Computed values

## δ′-niobium nitride, (0001) biaxial strain, ε∥ = +2%, ε⊥ = 0
WC results
density of states within about 0.2 eV of the Fermi energy: 0.228 states/eV per atom
mean carrier speed at the Fermi energy: 4.621 10⁵ m/s

## Nb2AlC MAX phase [P63/mmc], +2.4% uniaxial strain along [0001]
DFT (PBEsol) results
density of states within about 0.2 eV of the Fermi energy: 0.400 states/eV per atom
total energy per atom referenced to zero strain: 5.874 meV atom⁻¹
longitudinal stress in uniaxial tension (+) or compression (−): 5.607 GPa

## AgAl [P63/mmc]
DFT (PBEsol) results
density of states within about 0.2 eV of the Fermi energy: 0.335 states/eV per atom
mean carrier speed at the Fermi energy: 8.229 10⁵ m/s
polycrystalline shear modulus in the Voigt-Reuss-Hill approximation: 30.90 GPa
modulus of elasticity (Hill average): 84.38 GPa
elastic stiffness constant C11: 135.2 GPa
elastic stiffness constant C12: 95.41 GPa

## tantalum trialuminide [I4/mmm], in the HfAl3 lattice
WC results
density of states within about 0.2 eV of the Fermi energy: 0.187 states/eV per atom
mean carrier speed at the Fermi energy: 3.528 10⁵ m/s